First-principles data

[r2SCAN] ordered ScHf1.5Ti0.5N3 [C2/m, No. 12]: unscreened plasma energy of the conduction electrons = 5.34 eV, smallest principal Drude plasma energy ħω_p = 4.50 eV, first (lowest) plasmon energy = 2.63 eV, optical transparency window width ΔE above the plasmon = 0.00 eV, LSPR quality factor −ε′/ε″ (λ = 633 nm) = 3.0, solar absorptance of an opaque sample = 27 %
[r2SCAN] double perovskite LiSr2ReO6 [Fm-3m, No. 225]: E above hull = 7 meV per atom, E_coh per atom = 5.55 eV atom⁻¹, D_calc = 6.38 g/cm³, ΔE_f with SOC = -2.565 eV atom⁻¹
[r²SCAN+rVV10] Sn2Se2S [Immm, No. 71]: real part ε_1 of the complex permittivity for 633 nm light = 9.3, imaginary part of the dielectric function at 633 nm = 13
[r2SCAN] NiPtGa4 [P4/mmm, No. 123]: ρλ along the worst axis = 10.1 ×10⁻¹⁶ Ω m²
[r2SCAN] Ti2Co3Si [P63/mmc, No. 194]: magnetic moment at the Ti site = -0.04 μ_B, magnetic moment at the Co site = 0.08 μ_B
[r²SCAN+rVV10] C19H14FeNO3Re [P-1, No. 2]: atomic volume = 10.2 Å³/atom
[r2SCAN] SrTiNiAs2 [I-4m2, No. 119]: B/G = 2.34, speed of sound (longitudinal) = 4.45 km/s, shear sound velocity = 2.32 km/s, v_m = 2.60 km/s, T_Debye = 283 K, minimum lattice thermal conductivity = 0.68 W/(m K)
[r2SCAN] CaAl3Ge [I4mm, No. 107]: distance between the nearest aluminum and germanium atoms = 2.53 Å, d_NN(Al–Al) = 2.60 Å, distance between the nearest calcium and germanium atoms = 3.28 Å